DFT results

| compound | case | functional | remark | log10 of the reactive uptake coefficient at 300 °C, excluding site blocking by the layer |
|---|---|---|---|---|
| loss of one H atom from adsorbed CH₃CH₂OH to the Rh(111) surface, leaving CH₂CH₂OH* and H*, at a CO precoverage of 9.9 per nm² | cell cross-section 1.01 nm^2 | harmonic transition-state theory on RPBE//rev-vdW-DF2 | any barrier to entering the layer is left out | -24.2 |
| reaction Ru(dmpd)2* → Ru(CH3C(CH)CHC(CH2)CH3)(dmpd)* + H* on Ru(0001) precovered with 5.0 H per nm² | 1.59 nm² cell, dmpd: 2,4-dimethylpentadienyl | harmonic transition-state theory on r2SCAN+rVV10//rev-vdW-DF2 | the same calculation in rev-vdW-DF2 missed its lab check on clean surfaces' barriers; the search may have missed a lower arrangement of the layer; the barrier may be too low, as DFT didn't follow the whole path; any barrier to entering the layer is left out; no saddle, as the path falls straight to the products; may be too fast, as any rise to the separated fragments isn't counted | 0.0 |
| HCOOH* → CHOH* + O* on Mo(110) already carrying 5.3 × 10¹⁴ Br adatoms/cm² | cell cross-section 1.12 nm^2 | harmonic transition-state theory on rev-vdW-DF2 | this method missed its lab check on clean surfaces' barriers; the barrier may be too high, as the path starts above the reactants' lowest state; any barrier to entering the layer is left out | 0.0 |